CsAgCdSe2 (I-4m2)
functional: GW (G0W0 from r2SCAN)
calculated smallest direct gap: 1.910 eV
median energy of the optical transitions: 6.368 eV

trigonal WMo2O8 (P-3m1), (001) biaxial strain, ε = +1%
functional: hybrid DFT (HSE06)
calculated band gap: 0.00 eV